Computed values

When LaLuAl2O6 (P4/mmm) (at 7.5 GPa) is calculated with DFT-PBEsol, the conduction-band effective mass is 0.47 m₀.
When Al1 As6 Ga5 (No. 157) is calculated with DFT-PBEsol, the conduction-band effective mass is 0.05 m₀.
Measurements on SnO2 (P42/mnm) find an electron mass of 0.3 m_e (density-of-states). When anatase-type SnO2 (No. 141) is calculated with PBE+D3, the conduction-band effective mass is 0.22 m₀.
We ran RPBE on Be2 C1 Li2 Se1 (No. 99) and found that its conduction-band effective mass is 0.73 m₀.